First-principles data

PBEsol predicts that the (110) surface of tetragonal Pd3Co in P4/mmm (5.7 Å film) has a surface formation energy of 2.08 J m-2.
LDA predicts that a neutral vacancy on the Mn sublattice in triclinic potassium manganese trichloride in P-1 (30-atom cell) has a net spin magnetization integrated over the cell of 3 μ_B and a largest local magnetic moment (spin contribution) of 4.498 μ_B.
PBEsol gives a neutral vacancy on the Sb sublattice (site 2 of 2) in trigonal Ga3PSb2 in P3m1 (24-atom cell) a density of states N(E) averaged over approximately E_F ± 0.4 eV of 0.169 states/eV per atom.
r2SCAN gives monoclinic ordered RbLiZnTe1.5S0.5 in C2 a calculated band gap of 2.02 eV.
r2SCAN predicts that a neutral Ir-on-Sc antisite defect in tetragonal Ir4ScY3 in P4/mmm (32-atom cell) has an average outward relaxation of the first-neighbor shell around the defect of -0.020 Å and a max. displacement of host atoms of 0.128 Å.
LDA gives the (010) surface of CsHg2GaSe4 in I222 (12.4 Å film) an ionization potential (IP) of 5.49 eV.
r2SCAN+D3(BJ) gives a two-dimensional structure of trigonal InSbSSe2 in P3m1 (1 layer) a conduction-band effective mass of 0.17 m0.
PBEsol gives cubic PtCoSi in F-43m a density of states N(E) averaged over approximately E_F ± 0.2 eV of 0.508 states/eV per atom, an average v_F of 5.722 10⁵ m/s, an arithmetic mean of the Voigt and Reuss shear moduli of 79.00 GPa, a Hill-averaged Young's modulus of 211.8 GPa, a stiffness matrix element C11 of 375.9 GPa and a stiffness matrix element C12 of 144.8 GPa.